Calculated properties

a single Ta adatom on Ru(0001)
functional: r2SCAN+rVV10
shortest adatom–Ru bond length at the global-minimum site: 2.39 Å
h_ad at the global-minimum site (zero at the clean surface's outermost atom): 1.79 Å
q_Bader at the most stable adsorption site: 0.88 e
absolute Hirshfeld spin moment of the adatom at its most stable site: 0.00 Bohr magnetons
energy in the hcp hollow less that in the fcc hollow: -0.459 eV